At the r²SCAN level, ordered Sr₀.₅Ca₀.₅TiO₃ (I-42m) shows a cell length a of 5.432 Å, a unit-cell edge length c of 7.829 Å, a mass density of 4.593 g cm⁻³, an average nearest-neighbor distance of 2.066 Å, a shortest O–neighbor distance in the first coordination shell of 1.953 Å and a longest center-to-vertex distance in the O coordination polyhedron of 1.957 Å.